Simulation summary

| formula | symmetry | system | method | energy relative to the unstrained cell [meV/atom] | uniaxial stress, positive in tension [GPa] |
|---|---|---|---|---|---|
| Ca2AlTaO6 | I4/m | -1% uniaxial strain along [100] | DFT (LDA) | 0.990 | -2.694 |